{"formula": "Al7Cu5Mg", "sg": "Imm2", "xc": "r2SCAN", "formation enthalpy [eV/atom]": -0.19}
{"formula": "LuNaAs2O7", "sg": "C2", "xc": "r2SCAN", "effective mass of electrons [m_e]": 0.49}
{"formula": "LaCaBaSbO6", "sg": "P-1", "xc": "r2SCAN", "C24 [GPa]": -5.4, "C25 [GPa]": -0.3, "C26 [GPa]": 6.3, "C34 [GPa]": -16.1, "C35 [GPa]": -4.4, "C36 [GPa]": 11.5}
{"formula": "Al11Ti5", "sg": "P4mm", "xc": "r2SCAN", "Ti 3d orbital occupancy per atom": 3.1, "band center ε_3d − EF of occupied Ti states [eV]": -1.68, "Al 3p orbital occupancy per atom": 2.2, "band center ε_3p − EF of occupied Al states [eV]": -3.77}